Computed values

C6LiNa5 in #44 by r2SCAN => formation enthalpy 0.05 eV per atom
B2K3O12Ta3 in #189 by LDA (remark: doubtful: it includes the strain energy of another functional's geometry) => formation enthalpy -2.99 eV per atom
Ge3O8Ti in #71 by SevenNet-0 (machine-learned potential) => formation enthalpy -1.98 eV per atom
Bi2Sb2S3Se3 in Pm by PBE+D3 => formation enthalpy -0.33 eV per atom
BiGaInSb in #160 by r2SCAN (remark: doubtful) => formation enthalpy -0.08 eV per atom
FeB-type lanthanum monosilicide by PBEsol => formation enthalpy -0.77 eV per atom [expt.: formation enthalpy = -130 kJ/mol (298 K)]
ordered CsCd0.5Hg0.5Cl3 in #225 by LDA => formation enthalpy -1.55 eV per atom
Al2Ga2Sr in #12 by PET-OMat-S (machine-learned potential) => formation enthalpy -0.33 eV per atom
ordered In0.25Ga0.75P0.25As0.5Sb0.25 in #25 by MACE-MPA-0 (machine-learned potential) => formation enthalpy -0.28 eV per atom
BiCuOSe in #129 by r2SCAN (remark: doubtful: it includes the strain energy of another functional's geometry) => formation enthalpy -0.75 eV per atom
AuZr2 in #139 by MACE-MPA-0 (machine-learned potential) => formation enthalpy -0.42 eV per atom
ordered In0.5Al1.5O3 in #146 by PBEsol+D3(BJ) (remark: doubtful: it includes the strain energy of another functional's geometry) => formation enthalpy -2.77 eV per atom
ordered In0.4Ga0.4Al0.2Sb0.4As0.6 in #8 by MACE-MPA-0 (machine-learned potential) => formation enthalpy -0.24 eV per atom
CN2NbZr2 in #44 by PBEsol => formation enthalpy -1.45 eV per atom
PtS4Sn in #12, 2D sheet, thickness 1 layer by LDA => formation enthalpy -0.53 eV per atom
ScInAlGaO6 in R3 by PBEsol => formation enthalpy -2.54 eV per atom
perovskite O3TiY by PBEsol (remark: doubtful: it includes the strain energy of another functional's geometry) => formation enthalpy -3.33 eV per atom
In5GaAs2P4 in Pm by WC (remark: doubtful: it includes the strain energy of another functional's geometry) => formation enthalpy -0.20 eV per atom
CdMg3O6Zn2 in #156 by LDA => formation enthalpy -2.25 eV per atom
ordered Sn0.5Ge0.5Se2 in #14 by MACE-MPA-0 (machine-learned potential) => formation enthalpy -0.20 eV per atom
GeMgO6Ti2, 2D sheet by PBE (remark: doubtful: it includes the strain energy of another functional's geometry) => formation enthalpy -2.49 eV per atom
Ge2SbTe5Y in #156 by rVV10 => formation enthalpy -0.46 eV per atom
BiSbTe3 in #160 by MACE-MPA-0+D3(BJ) (machine-learned potential) => formation enthalpy -0.20 eV per atom
ordered K0.5Li0.5Ta0.5Nb0.5O3 in #146 by revPBE (remark: doubtful: it includes the strain energy of another functional's geometry) => formation enthalpy -2.41 eV per atom